Simulation summary

Dy3Ga5O12 (space group Ia-3d) was studied in BLYP (remark: of the electrons alone, at long wavelengths), where its refractive index equals 2.04 and its birefringence equals 0.000.